{"formula": "Zr2HfN4", "sg": "Cmcm", "xc": "HSE06", "calculated direct gap Eg^dir [eV]": 0.99, "calculated fundamental gap including spin–orbit effects [eV]": 0.75, "mass density [g/cm³]": 8.21, "energy above the lowest-energy combination of other phases [meV atom⁻¹]": 55}
{"formula": "1T-GeS2", "sg": "P-3m1", "xc": "r2SCAN+rVV10", "magnetic moment [μB per atom]": 0.00}